Q³ α-cristobalite SiO2(101) surface (4.9 SiOH nm⁻²), band of the bend of OH bonded to Si (mixed with the Si-O stretch of OH bonded to Si; motion of the slab's own bonds; 2 modes per cell) at the reacting site before the step O-H* + SiMe2(NMe2)2 → O-SiMe2(NMe2)* + HNMe2, 1.6 nm² supercell | DFT-PBEsol (remark: not checked against measurements; rough, from few k-points) | infrared intensity (per cell, summed over both in-plane directions): 230 km/mol